Computed values

Calculations on ordered Cd0.5Zn0.5Se [I-42d] with MACE-MPA-0 (machine-learned potential) yield a bulk modulus K of 47 GPa.

Calculations on Zr2HfO6 [I4/mmm] with SevenNet-l3i5 (machine-learned potential) yield a ΔHf of -3.34 eV atom⁻¹.

With DFT (PBE), we obtain for GeSi13 [R3m] (uniaxially strained by -3% along [1-100]) a unit cell dimension a of 3.801 Å, a cell parameter along the c axis of 66.79 Å, a D_calc of 2.561 g/cm³, a mean NN distance of 2.343 Å, a shortest center-to-vertex distance in the Ge coordination polyhedron of 2.362 Å and a first-shell Ge bond distance (max.) of 2.420 Å.

Calculations on ordered Sb2S1.5Se1.5 [Pm] with PBE+D3(BJ) yield a ΔHf of -0.32 eV atom⁻¹.

With DFT (PBEsol), we obtain for Ba2ScNbO6 [P4/mmm] (-1% (001) biaxial strain) a perpendicular strain ε⊥ along the (001) normal of 0.642 %.

With HSE03, we obtain for Bi2Te [P-3m1] (remark: doubtful: the step to a band edge, which was taken from another method's bands, may not hold here) a theoretical band gap of 0.00 eV.

With LAK, we obtain for TiNb3Rh6Al2 [P-3m1] (remark: doubtful: it includes the strain energy of another functional's geometry) a ΔHf of -0.63 eV atom⁻¹.

Calculations on Sc5AlN6 [C2/m] with r2SCAN meta-GGA yield a CBM effective mass of 0.26 m0.